Crystal; System; Functional; Remark; Result
La-substituted wurtzite GaN (8.33% cation-site substitution); (0001) epitaxial film, +1% biaxial strain, alloy modeled by one Ga44La4N48 SQS; r²SCAN; not checked against measurements; "κ⊥ (static, perpendicular to c, fixed strain) 11.54; clamped static relative permittivity along the c axis 12.67"
a-Ga-Zn-O (cation ratio Ga:Zn = 1:1); "Ga atom (neighbours O at 1.80, 1.83 and 1.84 Å; nearest metal Ga at 2.60 Å; 1.94 Å from the defect) at an O vacancy (charge +1; the missing O was bonded to 3 Ga; nearest metals Ga at 1.6 Å, Ga at 1.9 Å, Ga at 2.7 Å, Zn at 3.2 Å and Zn at 3.2 Å)"; LAK on r²SCAN geometries; "not checked against measurements; a learned potential made the glass; the isotropic part lacks core polarization; this form is never the stable one in HSE06"; "isotropic average Tr(A)/3 of the ⁶⁹Ga hyperfine tensor 688 MHz; ⁶⁹Ga principal hyperfine coupling (smallest in magnitude) 626 MHz; ⁶⁹Ga hyperfine coupling Ayy (intermediate-magnitude principal value) 627 MHz; largest-magnitude principal component of the gallium-69 hyperfine interaction 811 MHz"
reduced-density amorphous InGaZnO4 (ρ = 4.75 g cm⁻³); "O atom (bonded to 1 Ga and 2 Zn; to 1 In, 1 Ga and 2 Zn without the defect; 3.21 Å from the defect) at interstitial H (charge -1; as a hydroxyl; nearest metals Zn at 2.6 Å, In at 2.8 Å, In at 2.8 Å, Zn at 2.9 Å and Zn at 3.1 Å)"; r²SCAN; "such values missed their lab check; a learned potential made the glass; it may ionize in a larger cell; metals trap two of the electrons, and in HSE06 such forms are almost never as stable as charge +1"; "nuclear quadrupole coupling constant C_Q of ¹⁷O 4.87 MHz; asymmetry parameter η of the electric field gradient tensor 0.35"
polar orthorhombic (Pca21) ZrO2 with Sr on 3.12% of the cation sites and compensating vacancies on 1.56% of the O sites; (111) film at -1% biaxial strain, one quasi-random Zr31SrO63 cell; HSE06 on r²SCAN+rVV10 geometries; not checked against measurements; calculated band gap (counting any defect levels) 5.08 eV
CH3S⁻ in water; "singlet; ligand, in any protonation state: methanethiolate"; B3LYP-D4/C-PCM with no outer waters; -; ZPVE 94.8 kJ/mol
amorphous HfO2 with 6.7 OH per nm²; "C atom (in C4H10Al; bonded to 3 H and C; one of 2 alike) of the adsorbed product of the step O-H* + AlEt3 → O-AlEt2* + C2H6, coverage 0.84 per nm²"; HSE06 ΔSCF on r²SCAN+rVV10 geometries; "its lab check passed, but had no case like this; one small patch, and a learned potential made the glass; the product may have lower forms"; C 1s XPS binding energy referred to the vacuum level of the surface before adsorption and calibrated to a single measured peak 288.91 eV
amorphous In-Ga-Zn oxide (In:Ga:Zn = 2:1:3); "Zn atom (bonded to 4 O; 3.21 Å from the defect) at interstitial H (charge -1; as a hydroxyl; nearest metals Zn at 2.4 Å, Zn at 2.6 Å, In at 2.7 Å, In at 2.7 Å and Zn at 2.8 Å)"; LAK on r²SCAN geometries; "such values missed their lab check; a learned potential made the glass; it may ionize in a larger cell; metals trap two of the electrons, and in HSE06 such forms are almost never as stable as charge +1; includes a lasting rearrangement of the glass"; ⁶⁷Zn quadrupole coupling C_Q (eQV_zz/h) 6.5 MHz
hydroxyl-bearing (111) face of In2O3 (bixbyite structure) with 3.4 OH per nm² in bridging sites; band of the symmetric C-H stretch of CH3 bonded to Si (3 modes per cell) at the reacting site after the step O-H* + SiMe3(NMe2) → O-SiMe3* + HNMe2, 1.8 nm² surface cell; PBEsol; "not checked against measurements; the product may have lower forms; rough, from few k-points"; total in-plane IR intensity per cell (both components added) 32 km/mol
Mo(OH)Cl4/MoSi2(10-11) (hexagonal phase, Si termination); -; RPBE//rev-vdW-DF2; "the same calculation in rev-vdW-DF2 missed its lab check; the surface itself rearranges"; formation energy taking Mo(s), HCl(g), H2O(g) and H2(g) as the reference states -1.94 eV
a-SiO2 (4.1 OH/nm²); butylamine adsorbed, 1.45 nm² supercell, gas pressure 10 Pa; transition-state theory on optB88-vdW//r²SCAN+rVV10; "not checked against measurements; one patch of a glass that a learned potential made; the slab has a lower form"; log10(equilibrium coverage) of the molecularly adsorbed species at 250 °C, as a fraction of sites and with reactions neglected -0.3
O-for-N substitution in the TiN(001)/a-HfO2/TiN(001) stack; 6-fold Ti-coordinated site in the electrode, 4.2 Å from interface 1, 8.6×10¹³ cm⁻²; HSE06; "one site in one model; not checked against measurements"; E_f(EF,electrode) relative to molecular O2 and molecular N2 -1.55 eV
gaseous HfCl4(SMe2); name: tetrachloro(dimethyl sulfide)hafnium; ωB97M-V//ωB97X-D3(BJ); -; "S 3p character of the orbital vacated on vertical ionization 68 %; Cl 3p character of the orbital vacated on vertical ionization 18 %; H 1s character of the orbital vacated on vertical ionization 8 %; r.m.s. radius of the orbital that loses an electron on vertical ionisation 2.1 Å"